First-principles data

r2SCAN predicts that La1 Pb2 Pt1 Si1 (No. 107) (-2.4% [110] uniaxial strain) has an average volume per atom of 24.6 Å3/atom.

PBEsol gives Co1 O6 Sr2 V1 (No. 225) an average volume per atom of 10.7 Å3/atom.

SevenNet-0 (machine-learned potential) gives Al5 Ga3 N7 P1 (No. 156) an average volume per atom of 11.9 Å3/atom.

r²SCAN+rVV10 predicts that S3 Se5 Sn3 V1 (No. 6) has an average volume per atom of 24.2 Å3/atom.